m-HfO2, tellurium substituting for oxygen, oxygen site having 3 hafnium neighbours, mean distance 2.08 Å, excess of spin-up over spin-down worth 1 μB at charge +1 and 0 μB at charge 0 by HSE (remark: it has rearranged away from the named sites; one charge is never the lowest (negative U)) → generalized coordinate change ΔQ, charge states +1/0 3.61 amu^½ Å, peak atomic displacement for the +1/0 charge-state pair 0.20 angstrom
surface reaction MoI2(ads) + H(ads) → MoI(ads) + HI(ads) on Si-terminated hexagonal MoSi2(10-11) by r²SCAN+rVV10//rev-vdW-DF2 (remark: this method puts whole depositions too far uphill) → ΔEr (each adsorbed species calculated separately) 1.63 eV
aqueous conversion of [Ru(NO3)(H2O)5]⁺ (octahedral, singlet, ligand bound by 1 O) to [Ru(NO3)(H2O)4]⁺ (octahedral, singlet, ligand bound by 2 O), balanced by liquid water; ligand, in any protonation state: nitrate by ωB97M-V/SMD//B3LYP-D4 with no outer waters (remark: not checked against measurements) → standard Gibbs energy change at 25 °C 17.5 kJ/mol
Ir in Fm-3m, #225, interstitial nitrogen (N_i) diffusion by r²SCAN (remark: this method missed its lab check on diffusivities) → migration barrier for 3D diffusion without ZPE correction 2.27 eV, ZPE-corrected migration barrier for 3D diffusion 2.23 eV
B-for-Si substitution at the (131) twin interface in TiSi2 with the C54 structure, 1 solute atom per 0.73 nm², axes chosen with a < b < c by r²SCAN (remark: not checked against measurements) → energy change on moving the solute from a substitutional site in bulk TiSi2 to the most stable segregation site -1.08 eV
the reactant complex of the gas-phase insertion HfCl4 + SiF2 → Hf(SiClF2)Cl3, singlet by PW6B95-D3(BJ)//ωB97X-D3(BJ) (remark: not checked against measurements) → H − H(separated reactants) at 298 K -39.1 kJ/mol
m-ZrO2, interstitial carbon, charge +1, spin 1/2, about C1 symmetry, nucleus: O with 3 Zr at 2.02 to 2.13 Å, 2.56 Å from the atom with the most spin by PBEsol on HSE06 geometries (remark: this charge is never the stable one; the sign means little, as η is near 1) → electric quadrupole interaction constant eQV_zz/h of O-17 -0.67 MHz
process that consumes Mo(PF3)6(g) and 3 O2(g) and evolves 6 POF3(g) per atom of solid molybdenum deposited by rev-vdW-DF2 (remark: this method missed its lab check, putting depositions too far uphill) → electronic energy of reaction -13.56 eV, ΔG_rxn (200 °C, each gas at 1 bar) -14.87 eV, ΔG_rxn (300 °C, each gas at 1 bar) -15.13 eV, ΔG_rxn (400 °C, each gas at 1 bar) -15.38 eV